First-principles data

UAsP(001) surface [P4/nmm, tetragonal], P-terminated, with U beneath by DFT-r2SCAN => outer atoms move out from slab middle (P) 0.07 Å
CaNiP2O7(001) surface [P-1, triclinic], terminated by a half layer of O, with a half layer of O and Ca beneath, from the bulk band edges by DFT-HSE06 => electron affinity 3.80 eV
MgCdSe2 [R3m, rhombohedral], Se(Cd) by r2SCAN+rVV10 with HSE06 band edges (remark: further charges may be stable) => emission width at 300 K (hole capture at charge -2) 0.37 eV
Ta5B6 [Cmmm, orthorhombic], single aluminum impurity atom by DFT-r2SCAN (remark: it replaces Ta; with a chemical potential of -1.31 eV for the replaced atom) => heat of solution from its element 0.79 eV
Mg2TaN3(110) surface [C2/c, monoclinic], MgN-terminated, with Mg beneath, from the bulk band edges by DFT-HSE06 => ionization energy 4.69 eV
Li3TiF6 [C2/c], (310) surface, ending in Li over Li2F3, 3 F, Li and LiF2, from the bulk band edges by DFT-HSE06 => electron affinity 2.08 eV
Ce3Ni2Sn7(001) surface [Cmmm, orthorhombic], Ce2Sn3-terminated, with CeNi2Sn4 beneath and, on the other side, CeNi2Sn4-terminated, with Ce2Sn3 beneath by DFT-r2SCAN => mean surface energy 0.99 J/m², mean tensile surface stress averaged over directions 1.4 N/m
Na6CoSe4(10-10) surface [P6_3mc, hexagonal], Na-terminated, with 2 Na beneath, from the bulk band edges by DFT-r2SCAN => electron affinity 1.73 eV
Ba3Bi0.5Sb0.5N [P6_3/mmc, hexagonal], substitutionally disordered alloy by r2SCAN+rVV10 => mixing energy 0.5 meV/atom, interaction parameter 0.009 eV per shared site, density 5.96 g/cm³, volume above Vegard's law -0.2 %
CaVO2(21-34) surface [R-3m, rhombohedral], CaVO2-terminated, with CaVO2 beneath, from the bulk band edges by r2SCAN+U => electron affinity -0.06 eV
Fe2Co3Ge [P-3m1], (0001) surface, ending in half a plane of Ge over Co by DFT-r2SCAN => work function 4.64 eV
ScAsSe [Pnma], (001) surface, ending in Sc over Se by DFT-r2SCAN => tensile surface stress averaged over directions -0.3 N/m
Tutton salt Tl2Cu(SeO4)2·6H2O by DFT-r2SCAN => site moments (Cu) 0.75 μB
RbAuUSe3 [Cmcm], (130) surface, ending in Au over Rb, from the bulk band edges by r2SCAN+rVV10 => electron affinity 3.79 eV
La3Nb2N5Se2 [I4/mmm], (103) surface, ending in half a plane of La over Se by DFT-r2SCAN => surface energy 1.24 J/m2
In2BiSb(101) surface [I-42d, tetragonal], In-terminated, with Bi beneath by r2SCAN+rVV10 => work function 4.55 eV
10H-ZnS [P63mc], S vacancy, site 2a at 0 0 0.28 by DFT-HSE06 => transition level above valence band (+2/0) 1.61 eV, transition level below conduction band (+2/0) 1.77 eV, transition level above valence band (0/-1) 3.05 eV, transition level below conduction band (0/-1) 0.33 eV, transition level above valence band (-1/-2) 3.13 eV, transition level below conduction band (-1/-2) 0.25 eV
PtOF2 [Pca2_1, orthorhombic], S(F), 4a position, fractional coordinates 0.16, 0.73, 0.17, equilibrated with the crystal's decomposition phases by r2SCAN+rVV10 with HSE06 band edges => formation energy with Fermi level in mid gap 3.20 eV
beta-Si3N4 [P63/m], Hf on Si's site next to P on Si's site by DFT-HSE06 (remark: some electrons of Hf_Si–P_Si(-5) may be the host's own; Hf_Si–P_Si(-5) may not be converged; shallow levels aren't counted) => lowest stable charge -5 e
KPO2NH(10-11) surface [R-3, rhombohedral], terminated by O (out of O2N), with H, PNH, ON (out of O2N) and O beneath, from the bulk band edges by DFT-HSE06 => electron affinity 1.48 eV
Ti8GeSi7(001) surface [P-1, triclinic], Ti4GeSi3-terminated, with Ti4Si4 beneath by DFT-r2SCAN => surface energy 1.87 J/m2
shandite-type Co3InSnS2, Se(S), under the most favorable growth conditions for the defect by r2SCAN with HSE06 band edges => formation energy with Fermi level in mid gap 0.39 eV
monoclinic AgSbS2 [C2/c, monoclinic], Sn(Sb), under the most favorable growth conditions for the defect by r2SCAN with HSE06 band edges => formation energy with Fermi level in mid gap 0.35 eV
SrAuIn [Pnma, orthorhombic], neutral V(Au), Au-rich by DFT-r2SCAN => unrelaxed formation energy 1.82 eV
ScAuSi(10-10) surface [P-6m2, hexagonal], Si-terminated, with Sc beneath by DFT-r2SCAN => work function 4.93 eV
HfS2 [R-3m, rhombohedral], O(S), under the most favorable growth conditions for the defect by r2SCAN+rVV10 with HSE06 band edges => formation energy with Fermi level in mid gap 0.57 eV
K3Al2As3 [P21/m], Al vacancy by r2SCAN+rVV10 with HSE06 band edges (remark: further charges may be stable) => transition level above valence band (+1/-1) 0.62 eV, transition level below conduction band (+1/-1) 1.47 eV, transition level above valence band (-2/-3) 1.54 eV, transition level below conduction band (-2/-3) 0.55 eV
Hf2Zr2C3(20-1) surface [C2/m, monoclinic], Hf-terminated, with C beneath by DFT-r2SCAN => tensile surface stress averaged over directions -0.3 N/m
m-HfO2, nearest-neighbor F(O)–N(O) pair by DFT-r2SCAN => lowest energy found relative to the nearest pair (charge 0, 4.81 Å apart) 0.21 eV
stannite Cu2HgSiTe4(001) surface, terminated by a half layer of Cu, with 2 Te beneath by r2SCAN+rVV10 => calculated gap at face 0.30 eV
HfS3(10-1) surface [P2_1/m, monoclinic], S-terminated, with 2 S beneath, from the bulk band edges by DFT-HSE06 => ionization energy 6.29 eV
Ru6ZnSi5 [Immm], (011) surface, ending in half a plane of Zn over Ru by DFT-r2SCAN => surface energy 2.33 J/m2